[DFT-HSE06] Bi2AgS3Cl (P21/m): calculated band gap = 1.45 eV
[DFT-HSE06] SrYInBr6 (P-31c): calculated band gap = 3.77 eV
[DFT-HSE06] VF3 (vanadium(III) fluoride) (P21/c): calculated band gap = 2.88 eV
[DFT-r2SCAN] BaSnP2O8 (P-3): calculated band gap = 4.81 eV [lab value: BaSnP2O8 (C2/m): optical gap = 3.65 eV (UV absorption edge, UV-Vis absorption)]